DFT results

Within r2SCAN, O_N–C_B in h-boron nitride [#194] (experimental lattice constants, q = 0) is found to have a B Bader charge (one atom, 3.3 Å from the defect center) of 2.21 e, a B Bader charge (one atom, 3.4 Å from the defect center) of 2.23 e and a B Bader charge (one atom, 3.6 Å from the defect center) of 2.22 e.
The V_Si–B complex in hexagonal NbSi2 (niobium disilicide) [#180] (B coordinated by 7 Si and 5 Nb) was studied in r2SCAN, where its QTAIM atomic charge q(B) equals -0.76 e and its V_Bader(B) equals 11.9 Å³.
Within r2SCAN, interstitial B diffusion in orthorhombic Ni2Si (dinickel silicide) [#62] (highest-energy TS for 3D migration, B coordination: 5 Ni + 2 Si) is found to have a QTAIM atomic charge q(B) of -0.28 e and a V_Bader(B) of 7.1 Å³.